Calculated properties

* Mg2SeTe [R3m], (11-20) surface, 6.6 Å film: r²SCAN ionization energy 5.9 eV
* orthorhombic AgAlS2 (silver aluminum sulfide) [No. 33], (100) surface plane, 16.4 Å film: HSE06 electron affinity χ 3.8 eV
* hexagonal Rh6B2Sn3Bi2 [No. 189]: GGA-PBEsol D(E) averaged from about 0.4 eV below to about 0.4 eV above EF 0.427 states/eV per atom
* 211 MAX phase vanadium aluminum carbide, copper-for-vanadium substitution (Cu_V), 1 in 16: rMS-RPBEl D(E) averaged from about 0.4 eV below to about 0.4 eV above EF 0.534 states/eV per atom
* Ti2CrIr [Fm-3m], (110) surface, 6.4 Å film: r2SCAN+rVV10 (remark: doubtful: it includes the strain energy of another functional's geometry) surface energy per unit area 2.5 J/m²
* triclinic Mg2Hg4S2TeSe3 [No. 1]: r²SCAN VRH shear modulus G 15.09 GPa, E_Hill 41.11 GPa, ΔE_mix vs. Cm MgHg2STe2 and Cm MgHg2SSe2 -2.293 meV per atom, Poisson's ratio νH in the Hill approximation 0.362, vL (polycrystal) 3.327 km/s, isotropic aggregate VS 1.548 km/s
* (010)-oriented orthorhombic V5Si surface [No. 65], 6.1 Å film: GGA-PBEsol D(E) averaged from about 0.2 eV below to about 0.2 eV above EF 1.629 states/eV per atom
* tetragonal Nb3Te2 [No. 139], freestanding sheet, 2 layers: r2SCAN+D3(BJ) avg. NN distance rNN 2.880 Å, vertical distance between the top and bottom atoms 15.14 Å, mean spacing of neighbouring layers 9.166 Å
* (101)-oriented tetragonal Cs2PoCl2Br4 surface [No. 139], 18.8 Å film: SCAN+rVV10 (remark: doubtful: it includes the strain energy of another functional's geometry) surface energy per unit area 0.1 J/m²
* ZrNbRuC [P-6m2], W substituting for Nb, 1 in 8: r²SCAN unit cell dimension a 3.136 Å, c lattice constant 13.66 Å, avg. dopant–NN distance (3 neighbors) 2.111 Å, relative change in mean atomic volume -0.472 %
* trigonal Sr2NiCu3Si2 [No. 156]: MACE-MPA-0 (machine-learned potential) mean atomic volume 20 Å³/atom
* Np2Pd2In [P4/mbm], Cd substituting for In, 1 in 6: GGA-PBEsol (remark: not the ground state) substitution energy E_sub 0.5 eV
* tetragonal CoNbGe2 [No. 129], neutral niobium vacancy defect (Vac_Nb), 32-atom cell: GGA-PBEsol D(E) averaged from about 0.4 eV below to about 0.4 eV above EF 0.671 states/eV per atom
* rhombohedral BaCa6 [No. 148]: GGA-PBEsol D(E) averaged from about 0.2 eV below to about 0.2 eV above EF 1.423 states/eV per atom
* gamma-TiCu: HSE06 D(E) averaged from about 0.4 eV below to about 0.4 eV above EF 0.431 states/eV per atom
* (100)-oriented monoclinic Pt2Ni2Cu5Al surface [No. 5], 6.3 Å film: r2SCAN+rVV10 (remark: doubtful: it includes the strain energy of another functional's geometry) surface energy per unit area 2.0 J/m²